Calculated properties

Ti2TaNbRu4 (space group P4/mmm, No. 123), neutral antisite ruthenium on the tantalum sublattice, 32-atom cell, from the pure elements / RPBE (remark: doubtful: it includes the strain energy of another functional's geometry) / formation energy 0.84 eV
InGaSeTe, neutral tellurium vacancy defect in a sheet, 36-atom cell, from the pure elements / DFT-PBEsol / formation energy 0.77 eV